Simulation summary

DFT-r2SCAN run on Ba2NaO6Ru (110) (space group Fm-3m), 11.6 Å slab finished: surface energy = 0.71 J/m²
r2SCAN+rVV10 run on GaNi4Ta (100) (space group C2/m), 6.4 Å slab finished: surface energy = 2.26 J/m²
PBEsol+SOC run on Ge6Mn6Y (10-11) (space group P6/mmm), 3.9 Å slab (remark: doubtful: it includes the strain energy of another functional's geometry) finished: surface energy = 1.90 J/m²
DFT-PBEsol run on NbPd2Pt4 (110) (space group C2/m), 10.7 Å slab finished: surface energy = 2.28 J/m²
DFT-HSE06 run on C2N2Nb3Ti (100) (space group I4/mmm), 4.4 Å slab (remark: doubtful: it includes the strain energy of another functional's geometry) finished: surface energy = 1.53 J/m²
DFT-PBEsol run on CsLiCdTe2 (space group I-4m2), (100) surface, 6.9 Å film finished: surface energy = 0.43 J/m²
r2SCAN+rVV10 run on CoGeMgRu (110) (space group F-43m), 6.3 Å slab (remark: doubtful: the cells may be in different spin or electronic states, so their differences needn't come from the stated change) finished: surface energy = 1.73 J/m²
MACE-MPA-0 (machine-learned potential) run on Ba9Ga4 (001) (space group I4/m), 8.4 Å slab finished: surface energy = 0.29 J/m²
DFT-r2SCAN run on Au2Ca5 (001) (space group C2/c), 3.8 Å slab finished: surface energy = 0.63 J/m²
DFT-r2SCAN run on Li2N2U (11-20) (space group P-3m1), 5.2 Å slab (remark: doubtful: it includes the strain energy of another functional's geometry) finished: surface energy = 1.33 J/m²
BEEF-vdW run on Sc2Zn2Zr3 (11-20) (space group R3m), 11.9 Å slab (remark: doubtful: it includes the strain energy of another functional's geometry) finished: surface energy = 1.49 J/m²
TM run on HKNaP (11-20) (space group P3m1), 14.9 Å slab (remark: doubtful: it includes the strain energy of another functional's geometry) finished: surface energy = 0.33 J/m²
DFT (LDA) run on AlAu2 (001) (space group Pnma), 17.7 Å slab (remark: doubtful: it includes the strain energy of another functional's geometry) finished: surface energy = 1.53 J/m²
HISS run on Mg4ScZn5 (110) (space group P4/mmm), 9.2 Å slab (remark: doubtful: it includes the strain energy of another functional's geometry) finished: surface energy = 0.86 J/m²
SCAN run on Pb2SeSnTe2 (11-20) (space group P3m1), 4.4 Å slab (remark: doubtful: it includes the strain energy of another functional's geometry) finished: surface energy = 0.21 J/m²
DFT-r2SCAN run on N2TiZn (010) (space group Pna2_1), 13.0 Å slab finished: surface energy = 1.80 J/m²